Calculations on heavily Sn-doped 4H-SiC (P6_3mc) with 2.78% substitution on the Si sublattice (1.3×10²¹ cm⁻³) (neutral dopants periodically arranged on hexagonal sites (4 C neighbors, symmetry 3m), undoped lattice constants from r2SCAN, SOC omitted) with HSE06 on r2SCAN geometries (remark: not checked against measurements; another form is close in energy, and other methods may prefer it) yield a ΔEV on doping (host-core aligned) of 0.029 eV, a remaining spectral weight at the top of the valence band of 92 %, a Sn character of the VBM of 3.5 %, a dopant-induced CB edge shift (host-core reference) of 0.015 eV, a Bloch character retained by the conduction band edge of 98 % and a Sn-projected weight of the conduction-band edge of 2.1 %. Calculations on silicon (space group Fd-3m) substitutionally doped with tin to 7.7×10²⁰ atoms/cm³ (1.56 atomic percent) (neutral dopants in a periodic supercell, undoped r2SCAN lattice parameters, without SOC) with HSE06 on r2SCAN geometries (remark: not checked against measurements) yield a ΔEV on doping (host-core aligned) of 0.040 eV, a remaining spectral weight at the top of the valence band of 97 %, a Sn character of the VBM of 4.6 %, a dopant-induced CB edge shift (host-core reference) of -0.001 eV, a Bloch character retained by the conduction band edge of 99 % and a Sn-projected weight of the conduction-band edge of 2.2 %. With TASK on r2SCAN geometries, we obtain for 3C-SiC:In (F-43m, 1.56% of C sites, [In] = 7.6×10²⁰ cm⁻³) (neutral dopants in a periodic supercell, undoped r2SCAN lattice parameters, without SOC) (remark: not checked against measurements) a ΔEV on doping (host-core aligned) of -0.116 eV, a remaining spectral weight at the top of the valence band of 87 %, an In character of the VBM of 0.6 %, a VB edge exchange splitting (minority spin minus majority spin) of 0.010 eV, a dopant-induced CB edge shift (host-core reference) of -0.001 eV and a Bloch character retained by the conduction band edge of 96 %. With TASK on r2SCAN geometries, we obtain for SiC (polytype 3C, space group F-43m, dopant Sn, Si-site dopant occupancy 3.12%, concentration 1.5×10²¹ cm⁻³) (neutral dopants in a periodic supercell, undoped r2SCAN lattice parameters, without SOC) (remark: not checked against measurements) a ΔEV on doping (host-core aligned) of 0.022 eV, a remaining spectral weight at the top of the valence band of 94 %, a Sn character of the VBM of 2.9 %, a dopant-induced CB edge shift (host-core reference) of 0.020 eV, a Bloch character retained by the conduction band edge of 98 % and a Sn-projected weight of the conduction-band edge of 4.3 %. Calculations on GaAs (F-43m) with Mg replacing 3.12% of the Ga atoms (6.9×10²⁰ cm⁻³) (neutral dopants in a periodic supercell, undoped r2SCAN lattice parameters, without SOC) with r2SCAN (remark: not checked against measurements) yield a ΔEV on doping (host-core aligned) of 0.053 eV, a remaining spectral weight at the top of the valence band of 98 %, a Mg character of the VBM of 0.4 %, a dopant-induced CB edge shift (host-core reference) of 0.072 eV, a Bloch character retained by the conduction band edge of 92 % and a Mg-projected weight of the conduction-band edge of 0.1 %. Calculations on ZnO (P63mc) with B on 6.25% of the Zn sites (2.6×10²¹ cm⁻³) (periodic array of neutral dopants, at the undoped r2SCAN lattice, no spin-orbit coupling) with HSE06 on r2SCAN geometries (remark: not checked against measurements) yield a ΔEV on doping (host-core aligned) of -0.064 eV, a remaining spectral weight at the top of the valence band of 72 %, a B character of the VBM of 0.0 %, a dopant-induced CB edge shift (host-core reference) of -0.488 eV, a Bloch character retained by the conduction band edge of 89 % and a B-projected weight of the conduction-band edge of 2.9 %. Calculations on SiGe (F-43m) with Sb replacing 1.56% of the Ge atoms (3.7×10²⁰ cm⁻³) (ordered-alloy model without spin-orbit coupling, periodic arrangement of neutral dopant atoms, undoped bulk r2SCAN cell dimensions) with TASK on r2SCAN geometries (remark: not checked against measurements) yield a ΔEV on doping (host-core aligned) of -0.023 eV, a remaining spectral weight at the top of the valence band of 100 %, a Sb character of the VBM of 1.1 %, a dopant-induced CB edge shift (host-core reference) of -0.045 eV, a Bloch character retained by the conduction band edge of 99 % and a Sb-projected weight of the conduction-band edge of 2.7 %. Calculations on MoSe₂ (2H polytype, P63/mmc) containing 6.7×10²⁰ Cl atoms per cm³ on 2.08% of its Se lattice sites (ordered uncharged dopants in a bulk layered crystal, r2SCAN+rVV10-optimized lattice of the undoped material, spin-orbit effects ignored) with HSE06 on r2SCAN+rVV10 geometries (remark: not checked against measurements; its carriers are neither clearly free nor bound) yield a ΔEV on doping (host-core aligned) of -0.030 eV, a remaining spectral weight at the top of the valence band of 99 % and a Cl character of the VBM of 0.2 %. With HSE06 on r2SCAN geometries, we obtain for SnO2 (P42/mnm) with Ti on 4.17% of the Sn sites (1.1×10²¹ cm⁻³) (periodic array of neutral dopants, at the undoped r2SCAN lattice, no spin-orbit coupling) (remark: not checked against measurements) a ΔEV on doping (host-core aligned) of 0.045 eV, a remaining spectral weight at the top of the valence band of 98 %, a Ti character of the VBM of 0.0 %, a dopant-induced CB edge shift (host-core reference) of 0.146 eV, a Bloch character retained by the conduction band edge of 95 % and a Ti-projected weight of the conduction-band edge of 0.6 %. Calculations on the Ia-3 phase of In₂O₃ with thallium incorporated at 3.12% of its indium sites (9.5×10²⁰ dopants per cm³) (periodically repeated neutral dopants, site with 6 O neighbors and point symmetry 2, r2SCAN lattice constants of the pristine host, no SOC) with r2SCAN (remark: not checked against measurements; another form is close in energy, and other methods may prefer it) yield a ΔEV on doping (host-core aligned) of 0.006 eV, a remaining spectral weight at the top of the valence band of 99 %, a Tl character of the VBM of 1.2 %, a dopant-induced CB edge shift (host-core reference) of -0.069 eV, a Bloch character retained by the conduction band edge of 99 % and a Tl-projected weight of the conduction-band edge of 3.8 %. Calculations on Be-doped ZnO (P63mc, 2.78% of Zn sites substituted, 1.2×10²¹ cm⁻³) (neutral dopants in a periodic supercell, undoped r2SCAN lattice parameters, without SOC) with TASK on r2SCAN geometries (remark: not checked against measurements) yield a ΔEV on doping (host-core aligned) of -0.041 eV, a remaining spectral weight at the top of the valence band of 93 %, a Be character of the VBM of 0.0 %, a dopant-induced CB edge shift (host-core reference) of 0.018 eV, a Bloch character retained by the conduction band edge of 100 % and a Be-projected weight of the conduction-band edge of 0.7 %. With HSE06 on r2SCAN geometries, we obtain for silicon (space group Fd-3m) substitutionally doped with carbon to 7.7×10²⁰ atoms/cm³ (1.56 atomic percent) (neutral dopants in a periodic supercell, undoped r2SCAN lattice parameters, without SOC) (remark: not checked against measurements) a ΔEV on doping (host-core aligned) of 0.003 eV, a remaining spectral weight at the top of the valence band of 96 %, a C character of the VBM of 1.4 %, a dopant-induced CB edge shift (host-core reference) of 0.001 eV, a Bloch character retained by the conduction band edge of 94 % and a C-projected weight of the conduction-band edge of 1.8 %. Calculations on Si (Fd-3m) with N on 1.85% of the Si sites (9.2×10²⁰ cm⁻³) (periodic array of neutral dopants, at the undoped r2SCAN lattice, site symmetry 3m, no spin-orbit coupling) with r2SCAN (remark: not checked against measurements; another form is close in energy, and other methods may prefer it) yield a ΔEV on doping (host-core aligned) of -0.037 eV, a remaining spectral weight at the top of the valence band of 79 %, a N character of the VBM of 2.4 %, a VB edge exchange splitting (minority spin minus majority spin) of -0.007 eV, a dopant-induced CB edge shift (host-core reference) of 0.005 eV and a Bloch character retained by the conduction band edge of 73 %. With LAK on r2SCAN geometries, we obtain for GaAs (F-43m) with Te on 6.25% of the As sites (1.4×10²¹ cm⁻³) (periodic array of neutral dopants, at the undoped r2SCAN lattice, no spin-orbit coupling) (remark: not checked against measurements) a ΔEV on doping (host-core aligned) of -0.091 eV, a remaining spectral weight at the top of the valence band of 99 %, a Te character of the VBM of 5.7 %, a dopant-induced CB edge shift (host-core reference) of -0.044 eV, a Bloch character retained by the conduction band edge of 95 % and a Te-projected weight of the conduction-band edge of 1.6 %. With LAK on r2SCAN geometries, we obtain for SiGe (F-43m) with Bi on 6.25% of the Ge sites (1.5×10²¹ cm⁻³) (ordered alloy, periodic array of neutral dopants, at the undoped r2SCAN lattice, no spin-orbit coupling) (remark: not checked against measurements) a ΔEV on doping (host-core aligned) of -0.047 eV, a remaining spectral weight at the top of the valence band of 98 %, a Bi character of the VBM of 5.2 %, a dopant-induced CB edge shift (host-core reference) of -0.167 eV, a Bloch character retained by the conduction band edge of 84 % and a Bi-projected weight of the conduction-band edge of 10 %. Calculations on InAs (F-43m) with Mg replacing 3.12% of the In atoms (5.6×10²⁰ cm⁻³) (neutral dopants in a periodic supercell, lattice constants fixed at the undoped r2SCAN+rVV10 values, without SOC) with HSE06 on r2SCAN geometries (remark: not checked against measurements) yield a ΔEV on doping (host-core aligned) of 0.044 eV, a remaining spectral weight at the top of the valence band of 99 %, a Mg character of the VBM of 0.2 %, a dopant-induced CB edge shift (host-core reference) of 0.098 eV, a Bloch character retained by the conduction band edge of 98 % and a Mg-projected weight of the conduction-band edge of 0.4 %. With TASK on r2SCAN geometries, we obtain for silicon (space group Fd-3m) substitutionally doped with nitrogen to 7.7×10²⁰ atoms/cm³ (1.56 atomic percent) (periodically repeated neutral impurity with 3m point symmetry, at the pure host's r2SCAN lattice constants, SOC not included) (remark: not checked against measurements; another form is close in energy, and other methods may prefer it) a ΔEV on doping (host-core aligned) of -0.035 eV, a remaining spectral weight at the top of the valence band of 89 %, a N character of the VBM of 1.9 % and a VB edge exchange splitting (minority spin minus majority spin) of -0.019 eV. Calculations on MoS₂ (2H polytype, P63/mmc) containing 3.7×10²⁰ Ta atoms per cm³ on 2% of its Mo lattice sites (ordered uncharged dopants in a bulk layered crystal, r2SCAN+rVV10-optimized lattice of the undoped material, spin-orbit effects ignored) with r2SCAN on r2SCAN+rVV10 geometries (remark: not checked against measurements) yield a ΔEV on doping (host-core aligned) of 0.041 eV, a remaining spectral weight at the top of the valence band of 97 %, a Ta character of the VBM of 1.5 %, a dopant-induced CB edge shift (host-core reference) of 0.017 eV, a Bloch character retained by the conduction band edge of 98 % and a Ta-projected weight of the conduction-band edge of 0.2 %. Calculations on SiC (polytype 3C, space group F-43m, dopant N, C-site dopant occupancy 3.12%, concentration 1.5×10²¹ cm⁻³) (neutral dopants in a periodic supercell, undoped r2SCAN lattice parameters, without SOC) with TASK on r2SCAN geometries (remark: not checked against measurements) yield a ΔEV on doping (host-core aligned) of -0.083 eV, a remaining spectral weight at the top of the valence band of 98 %, a N character of the VBM of 1.1 %, a dopant-induced CB edge shift (host-core reference) of -0.095 eV, a Bloch character retained by the conduction band edge of 99 % and a N-projected weight of the conduction-band edge of 1.3 %. With LAK on r2SCAN geometries, we obtain for Fd-3m Si with [Sb_Si] = 1.5×10²¹ cm⁻³ (3.12% of lattice sites) (neutral dopants in a periodic supercell, undoped r2SCAN lattice parameters, without SOC) (remark: not checked against measurements) a ΔEV on doping (host-core aligned) of -0.077 eV, a remaining spectral weight at the top of the valence band of 99 %, a Sb character of the VBM of 6.3 %, a dopant-induced CB edge shift (host-core reference) of -0.117 eV, a Bloch character retained by the conduction band edge of 96 % and a Sb-projected weight of the conduction-band edge of 9.3 %. With LAK on r2SCAN geometries, we obtain for InGaZnO₄ (space group R3m) doped with 1.4×10²¹ cm⁻³ Al on 11.1% of the Ga sites (gallium and zinc occupying different crystal layers, neutral dopant superlattice, r2SCAN cell parameters of the undoped host, SOC excluded) (remark: not checked against measurements) a ΔEV on doping (host-core aligned) of -0.002 eV, a remaining spectral weight at the top of the valence band of 99 %, an Al character of the VBM of 0.1 %, a dopant-induced CB edge shift (host-core reference) of 0.048 eV, a Bloch character retained by the conduction band edge of 100 % and an Al-projected weight of the conduction-band edge of 1.0 %. Calculations on La-doped ZnO (P63mc, 6.25% of Zn sites substituted, 2.6×10²¹ cm⁻³) (neutral dopants in a periodic supercell, undoped r2SCAN lattice parameters, without SOC) with HSE06 on r2SCAN geometries (remark: not checked against measurements) yield a ΔEV on doping (host-core aligned) of 0.016 eV, a remaining spectral weight at the top of the valence band of 76 %, a La character of the VBM of 0.1 %, a dopant-induced CB edge shift (host-core reference) of -0.194 eV, a Bloch character retained by the conduction band edge of 87 % and a La-projected weight of the conduction-band edge of 2.9 %. With r2SCAN, we obtain for SnO2 (P42/mnm) with Sb on 6.25% of the Sn sites (1.7×10²¹ cm⁻³) (periodic array of neutral dopants, at the undoped r2SCAN lattice, no spin-orbit coupling) (remark: not checked against measurements) a ΔEV on doping (host-core aligned) of -0.065 eV, a remaining spectral weight at the top of the valence band of 99 %, a Sb character of the VBM of 0.0 %, a dopant-induced CB edge shift (host-core reference) of -0.261 eV, a Bloch character retained by the conduction band edge of 97 % and a Sb-projected weight of the conduction-band edge of 7.4 %. Calculations on β-phase Ga₂O₃ (C2/m) doped on Ga sites to Al/(Al + Ga) = 1.67 at.% (6.3×10²⁰ Al atoms/cm³) (charge-neutral periodic doping, site bonded to 6 oxygen atoms, cell fixed to the undoped r2SCAN lattice, dopant site symmetry m, no spin-orbit interaction) with TASK on r2SCAN geometries (remark: not checked against measurements; another form is close in energy, and other methods may prefer it) yield a ΔEV on doping (host-core aligned) of 0.007 eV, a remaining spectral weight at the top of the valence band of 100 %, an Al character of the VBM of 0.0 %, a dopant-induced CB edge shift (host-core reference) of 0.017 eV, a Bloch character retained by the conduction band edge of 100 % and an Al-projected weight of the conduction-band edge of 0.3 %. With HSE06 on r2SCAN geometries, we obtain for Fd-3m Si with [In_Si] = 1.5×10²¹ cm⁻³ (3.12% of lattice sites) (neutral dopants in a periodic supercell, undoped r2SCAN lattice parameters, without SOC) (remark: not checked against measurements) a ΔEV on doping (host-core aligned) of 0.322 eV, a remaining spectral weight at the top of the valence band of 82 %, an In character of the VBM of 11 %, a dopant-induced CB edge shift (host-core reference) of 0.088 eV, a Bloch character retained by the conduction band edge of 97 % and an In-projected weight of the conduction-band edge of 3.9 %. With LAK on r2SCAN geometries, we obtain for InGaZnO₄ (space group R3m) doped with 1.4×10²¹ cm⁻³ Tl on 11.1% of the In sites (gallium and zinc occupying different crystal layers, neutral dopant superlattice, r2SCAN cell parameters of the undoped host, SOC excluded) (remark: not checked against measurements) a ΔEV on doping (host-core aligned) of 0.009 eV, a remaining spectral weight at the top of the valence band of 100 %, a Tl character of the VBM of 0.1 %, a dopant-induced CB edge shift (host-core reference) of -0.133 eV, a Bloch character retained by the conduction band edge of 97 % and a Tl-projected weight of the conduction-band edge of 8.5 %. With LAK on r2SCAN geometries, we obtain for In2O3 (Ia-3) with Ti on 3.12% of the In sites (9.5×10²⁰ cm⁻³) (periodic array of neutral dopants, site beside 6 O, at the undoped r2SCAN lattice, site symmetry 2, no spin-orbit coupling) (remark: not checked against measurements; another form is close in energy, and other methods may prefer it) a ΔEV on doping (host-core aligned) of -0.026 eV, a remaining spectral weight at the top of the valence band of 91 %, a Ti character of the VBM of 0.1 %, a dopant-induced CB edge shift (host-core reference) of 0.047 eV, a Bloch character retained by the conduction band edge of 98 % and a Ti-projected weight of the conduction-band edge of 0.5 %. Calculations on heavily As-doped 4H-SiC (P6_3mc) with 2.78% substitution on the Si sublattice (1.3×10²¹ cm⁻³) (neutral dopants periodically arranged on quasi-cubic sites (4 C neighbors, symmetry 3m), undoped lattice constants from r2SCAN, SOC omitted) with r2SCAN (remark: not checked against measurements; another form is close in energy, and other methods may prefer it) yield a ΔEV on doping (host-core aligned) of -0.043 eV, a remaining spectral weight at the top of the valence band of 99 %, an As character of the VBM of 0.4 %, a dopant-induced CB edge shift (host-core reference) of -0.075 eV, a Bloch character retained by the conduction band edge of 99 % and an As-projected weight of the conduction-band edge of 3.6 %. With r2SCAN, we obtain for 4H-SiC (P63mc) with Al on 1.56% of the Si sites (7.6×10²⁰ cm⁻³) (periodic array of neutral dopants, site beside 4 C (hexagonal), at the undoped r2SCAN lattice, site symmetry 3m, no spin-orbit coupling) (remark: not checked against measurements; another form is close in energy, and other methods may prefer it) a ΔEV on doping (host-core aligned) of 0.066 eV, a remaining spectral weight at the top of the valence band of 92 %, an Al character of the VBM of 1.5 %, a dopant-induced CB edge shift (host-core reference) of 0.042 eV, a Bloch character retained by the conduction band edge of 100 % and an Al-projected weight of the conduction-band edge of 0.5 %. Calculations on InGaZnO4 (R3m) with W on 11.1% of the In sites (1.4×10²¹ cm⁻³) (crystal with Ga and Zn in separate layers, periodic array of neutral dopants, at the undoped r2SCAN lattice, site symmetry m, no spin-orbit coupling) with HSE06 on r2SCAN geometries (remark: not checked against measurements; dopant states pin the Fermi level, so the carrier count is an estimate) yield a ΔEV on doping (host-core aligned) of -0.024 eV, a remaining spectral weight at the top of the valence band of 99 %, a W character of the VBM of 0.1 %, a VB edge exchange splitting (minority spin minus majority spin) of 0.005 eV, a dopant-induced CB edge shift (host-core reference) of 0.012 eV and a Bloch character retained by the conduction band edge of 75 %. With LAK on r2SCAN geometries, we obtain for 3C-SiC:Sn (F-43m, 0.926% of C sites, [Sn] = 4.5×10²⁰ cm⁻³) (neutral dopants in a periodic supercell, undoped r2SCAN lattice parameters, without SOC) (remark: not checked against measurements) a ΔEV on doping (host-core aligned) of -0.081 eV, a remaining spectral weight at the top of the valence band of 85 %, a Sn character of the VBM of 1.2 %, a dopant-induced CB edge shift (host-core reference) of -0.023 eV, a Bloch character retained by the conduction band edge of 98 % and a Sn-projected weight of the conduction-band edge of 1.3 %. Calculations on InP (F-43m) with Bi on 1.56% of the P sites (3.1×10²⁰ cm⁻³) (periodic array of neutral dopants, at the undoped r2SCAN+rVV10 lattice, no spin-orbit coupling) with TASK on r2SCAN geometries (remark: not checked against measurements) yield a ΔEV on doping (host-core aligned) of 0.090 eV, a remaining spectral weight at the top of the valence band of 84 %, a Bi character of the VBM of 8.9 %, a dopant-induced CB edge shift (host-core reference) of 0.003 eV, a Bloch character retained by the conduction band edge of 99 % and a Bi-projected weight of the conduction-band edge of 0.4 %.